DFT results

compound	space group	system	method	remark	isotropic component of the aluminum-27 hyperfine interaction [MHz]	b(²⁷Al) = (A∥ − A_iso)/2 [MHz]
wurtzite aluminium nitride	P6₃mc, No. 186	gold atom occupying an aluminum lattice site (AuAl), charge +2, spin 1, about C3v symmetry, nucleus: Al with 4 N at 1.86 to 1.92 Å, 1.92 Å from the atom with the most spin, mean of 3 alike	HSE	the isotropic part lacks core polarization	-6.49	0.22
α-aluminium oxide	-	defect pair of an aluminum vacancy defect and a calcium atom occupying an aluminum lattice site (VAl–CaAl), charge -3, spin 1/2, about C1 symmetry, nucleus: Al with 6 O at 1.83 to 1.98 Å, 1.83 Å from the atom with the most spin	DD-PBE0 on HSE06 geometries	the isotropic part lacks core polarization	-28.5	0.97